Simulation summary

Crystal	Case	Theory	Remark	Result
reaction Al(CH3)2Cl* → Al(CH3)Cl* + CH3* on Al/Ni-terminated NiAl(110) precovered with 2.4 dmap per nm²	1.64 nm² cell, dmap: 1-dimethylamino-2-propoxide	optB88-vdW//rev-vdW-DF2	the same calculation in rev-vdW-DF2 missed its lab check on clean surfaces' barriers; the layer has a lower arrangement that the search missed; the barrier may be too high, as the path starts above the reactants' lowest state; the layer rearranges into a higher form than its reference, and a lower one may exist; any barrier to entering the layer is left out	transition-state energy relative to the gas-phase reactant -0.36 eV
MoOF₄* → MoF₄* + O* on Mo(110) precovered with 7.1 CH₃/nm²	1.12 nm² cell	RPBE//rev-vdW-DF2	the layer rearranges into a higher form than its reference, and a lower one may exist; any barrier to entering the layer is left out	transition-state energy relative to the gas-phase reactant 0.97 eV
cyclo[C(CH₃)(SiCl₃)CHCHCHCH]* → cyclo[C(CH₃)(SiCl₂)CHCHCHCH]* + Cl* step on ZrSi₂(021) (Si termination, axes c < a < b)	-	RPBE//rev-vdW-DF2	-	transition-state energy relative to the gas-phase reactant 1.81 eV
the reaction Rh(MeCp)(chd)* → Rh(MeCp)* + chd* on Rh(211) precovered with 7.9 O per nm²	1.78 nm² cell, chd: 1,3-cyclohexadiene	rev-vdW-DF2	this method missed its lab check on clean surfaces' barriers; the barrier may be too high, as the path starts above the reactants' lowest state; the surface itself rearranges; the layer rearranges into a higher form than its reference, and a lower one may exist	transition-state energy relative to the gas-phase reactant -0.26 eV
the reaction CH3OH* → CH3O* + H* on Ru(10-15) precovered with 1.2 chd per nm²	1.69 nm² cell, chd: 1,3-cyclohexadiene	r2SCAN+rVV10//rev-vdW-DF2	the same calculation in rev-vdW-DF2 missed its lab check on clean surfaces' barriers; any barrier to entering the layer is left out	transition-state energy relative to the gas-phase reactant -0.36 eV
reaction IrCp(CO)2* → IrCp(CO)* + CO* on Ir(111) precovered with 3.7 NH per nm²	1.61 nm² cell	rev-vdW-DF2	this method missed its lab check on clean surfaces' barriers; the layer has a lower arrangement that the search missed; the search may have missed a lower arrangement of the layer	transition-state energy relative to the gas-phase reactant -2.46 eV
the reaction Co(iPr-amd)2* → Co(CH3CH(CH3)NC(CH3)NC(CH3)CH3)(iPr-amd)* + H* on Co/Si-terminated CoSi(100) precovered with 0.6 iPr-amd per nm²	1.56 nm² cell, iPr-amd: N,N'-diisopropylacetamidinate	rev-vdW-DF2	this method missed its lab check on clean surfaces' barriers; DFT didn't follow the whole path	transition-state energy relative to the gas-phase reactant -1.40 eV; ΔE_TS relative to the clean surface (gas-phase reference for both) 2.17 eV
reaction Ti(N(CH3)2)2Cl2* → Ti(N(CH3)2)2Cl* + Cl* on Al-terminated Al3Ti(110) precovered with 7.1 CH3 per nm²	1.4 nm² cell	r2SCAN+rVV10//rev-vdW-DF2	the same calculation in rev-vdW-DF2 missed its lab check on clean surfaces' barriers; the layer has a lower arrangement that the search missed; the layer rearranges into a higher form than its reference, and a lower one may exist; the search may have missed a lower arrangement of the layer; the layer is metastable; any barrier to entering the layer is left out; only an estimate, as no saddle converged	transition-state energy relative to the gas-phase reactant 0.11 eV
dissociation of adsorbed SiHCl₃ into adsorbed SiHCl₂ and adsorbed Cl on the Si-terminated (111) surface of CoSi₂ precovered with 4.0 cyclopentadienyl (Cp) per nm²	1.49 nm² cell	RPBE//rev-vdW-DF2	the layer has a lower arrangement that the search missed; the barrier may be too low, as DFT didn't follow the whole path	transition-state energy relative to the gas-phase reactant 2.58 eV
the reaction SiH3Cl* → SiH3* + Cl* on Ni-terminated δ-Ni2Si(100) (axes b < a < c) precovered with 2.9 PF3 per nm²	1.05 nm² cell	rev-vdW-DF2	this method missed its lab check on clean surfaces' barriers; the barrier may be too high, as the path starts above the reactants' lowest state; the layer rearranges into a higher form than its reference, and a lower one may exist	transition-state energy relative to the gas-phase reactant -0.97 eV; ΔE_TS relative to the clean surface (gas-phase reference for both) 0.26 eV
reaction RhF₆* → RhF₅* + F* on Si-terminated MnP-type RhSi(011) (axes b < a < c) precovered with 12.6 H per nm²	1.58 nm² cell	RPBE//rev-vdW-DF2	any barrier to entering the layer is left out	transition-state energy relative to the gas-phase reactant -4.05 eV
reaction SiHCl₃* → SiCl₃* + H* on Si-terminated tetragonal WSi₂(112) precovered with 4.0 N(CH₃)₂ per nm²	1.24 nm² cell	RPBE//rev-vdW-DF2	the barrier may be too low, as DFT didn't follow the whole path	transition-state energy relative to the gas-phase reactant 1.55 eV